First-principles data

1. yttrium aluminum garnet (YAG), C replacing Y: DFT-r2SCAN (remark: this charge state isn't settled) distance between C and its nearest neighbor O in the -4 charge state 1.46 Å, off-center displacement of C (charge state -4) 2.58 Å